First-principles data

Compound, Space group, Theory, Remark, Net moment [μB/atom]
Cd2(CN2)F2, P2/m, DFT-r2SCAN, -, 0.00
RbYTe4, P4/nbm, r2SCAN+rVV10, -, 0.00
K3NiOTe, P21/m, DFT-r2SCAN, -, 0.00
NaIn3F6, Fm-3m, DFT-r2SCAN, -, 0.00
double perovskite Ca2LuTaO6, -, r2SCAN+rVV10, -, 0.00
Mn6OF11, Amm2, r2SCAN+U, -, 0.00
Co4Rh, I4/m, DFT-r2SCAN, -, 1.72
ThCl2F2, C2/m, r2SCAN+rVV10, -, 0.00
Y3BC3, Cmcm, DFT-r2SCAN, -, 0.00
NbMnAs, Pnma, DFT (LDA), the magnetic order is undecided, 0.31
MoPt2Si3, Pmc21, DFT-PBE, -, 0.00
Ba6V2O11, Pm, DFT-r2SCAN, -, 0.00